PBEsol run on InPt₂Tb in P6₃/mmc, (101̄0) surface, 3.9-Å-thick slab finished: net moment = 1.48 μB/atom
r2SCAN+SOC run on In₃Pd₇ in C2/m, (1 1 0) surface, 7.8-Å-thick slab (remark: doubtful: it includes the strain energy of another functional's geometry) finished: surface energy = 1.48 J/m2
PBEsol run on NbW2 in P-3m1, (10-10) surface, 11.7 Å film finished: density of states within about 0.2 eV of the Fermi level = 0.634 states/eV per atom
HSE06 run on Rh2Au3Zn4 in P-3m1, (10-10) surface, 11.1 Å film finished: work function = 4.63 eV
WC run on Mo₄SSe₂Te₅, 2D form (remark: doubtful: it includes the strain energy of another functional's geometry) finished: energy of mixing from Mo2SeS3 and Mo2Te3Se as such sheets = -2.707 meV/atom
HSE06 run on Co₈NbW₃ in P4̄m2 finished: calculated band gap = 0.00 eV
PBEsol run on AuNiPdSn₂ in P3m1, (112̄0) surface, 6.5-Å-thick slab finished: surface energy = 1.00 J/m2
r2SCAN run on TiCuSb in I4/mmm, (001) surface, 6.7 Å film finished: density of states within about 0.2 eV of the Fermi level = 0.806 states/eV per atom